Calculated properties

At the HSE06+D3(BJ) level, triclinic CdHg5O6 (space group P-1, #2) shows a calculated E_gap of 1.72 eV.